DFT results

Al2ScInN4 (P2/m), +2.4% uniaxial strain along [001], other dimensions held
functional: r²SCAN
avg. NN distance rNN: 2.133 Å
smallest first-neighbour distance of aluminum: 2.076 Å
longest Al–neighbour distance in the first coordination sphere: 2.118 Å

Al3GaO6 (aluminum gallium oxide) (Cm, No. 8), +4.5% (010) biaxial strain, out-of-plane dimension fixed
functional: GGA-PBE
avg. NN distance rNN: 1.851 Å
smallest first-neighbour distance of oxygen: 1.787 Å
longest O–neighbour distance in the first coordination sphere: 2.149 Å

InGa2P3 (indium gallium phosphide) (Imm2, No. 44), fixed InGa2As3 cell
functional: LDA
avg. NN distance rNN: 2.451 Å
average nearest-neighbor distance at the 4-coordinate P site: 2.492 Å

CoCuSi2 (cobalt copper silicide) (Pmn21, No. 31), fixed CoAuSi2 cell
functional: GGA-PBE
avg. NN distance rNN: 2.364 Å
average nearest-neighbor distance at the 10-coordinate Cu site: 2.639 Å